Calculated properties

| Formula | Space group | Functional | Calculated direct band gap [eV] | Calculated SOC-corrected band gap [eV] |
|---|---|---|---|---|
| Sr₂BiRhO₅ | Pnma | HSE06 hybrid DFT | 1.02 | 0.63 |